According to hybrid DFT (HSE06), W on Ga's site with added H near the interface of amorphous HfO2 on amorphous InGa3Zn2O8 (5.8 Å into the amorphous InGa3Zn2O8 from interface 1) (remark: one site in one model; shallow levels aren't counted; includes a wider rearrangement of the stack) has a stable charge state q at EF = EV (amorphous InGa3Zn2O8) of 4 e and a q(EF = E_CBM), a-InGa3Zn2O8 of 3 e.

At the hybrid DFT (HSE06) level, V_O with added N near the a-Al2O3/a-InGa3Zn2O8 interface (z = 0.3 Å into amorphous InGa3Zn2O8, with z = 0 at interface 1) (remark: one site in one model; shallow levels aren't counted; a nearby site is lower; a lower state of another sort isn't counted; includes a wider rearrangement of the stack) shows a stable charge state q at EF = EV (amorphous InGa3Zn2O8) of 4 e and a q(EF = E_CBM), a-InGa3Zn2O8 of -1 e.